Calculated properties

monoclinic arsenic selenide (space group No. 14), nanosheet, 1L nanosheet
functional: PBE+D3(BJ)
electron affinity: 3.77 eV

NiCoGeSi (space group No. 99)
functional: DFT (PBE)
remark: doubtful
DOS within ~0.2 eV of EF: 0.470 states/eV per atom